First-principles data

r²SCAN run on GdRe4Si2 (Pnnm) finished: Gd-projected mean phonon frequency = 118 1/cm, Re-projected mean phonon frequency = 155 1/cm, Si-projected mean phonon frequency = 366 1/cm
r²SCAN+rVV10 run on GeSiSe₃ (P-31m) finished: Ge-projected mean phonon frequency = 119 1/cm, Si-projected mean phonon frequency = 358 1/cm, Se-projected mean phonon frequency = 133 1/cm
r²SCAN+rVV10 run on Rb₂Hg₂PdCl₈ (C2/m) finished: Rb-projected mean phonon frequency = 73 1/cm, Hg-projected mean phonon frequency = 67 1/cm, Pd-projected mean phonon frequency = 155 1/cm, Cl-projected mean phonon frequency = 167 1/cm
r²SCAN run on TbBi2O4I (P4/mmm) finished: Tb-projected mean phonon frequency = 127 1/cm, Bi-projected mean phonon frequency = 111 1/cm, O-projected mean phonon frequency = 382 1/cm, I-projected mean phonon frequency = 72 1/cm
r²SCAN run on Na₂CeCdO₄ (P2/m) finished: Na-projected mean phonon frequency = 183 1/cm, Ce-projected mean phonon frequency = 161 1/cm, Cd-projected mean phonon frequency = 120 1/cm, O-projected mean phonon frequency = 334 1/cm
r²SCAN+rVV10 run on CsYbS2 (P63/mmc) finished: Cs-projected mean phonon frequency = 68 1/cm, Yb-projected mean phonon frequency = 101 1/cm, S-projected mean phonon frequency = 213 1/cm
r²SCAN run on YIr2Si2 (I4/mmm) finished: Y-projected mean phonon frequency = 138 1/cm, Ir-projected mean phonon frequency = 143 1/cm, Si-projected mean phonon frequency = 359 1/cm
r²SCAN run on CaAg2V4O12 (P4/nbm) finished: Ag-projected mean phonon frequency = 87 1/cm, Ca-projected mean phonon frequency = 195 1/cm, V-projected mean phonon frequency = 395 1/cm, O-projected mean phonon frequency = 422 1/cm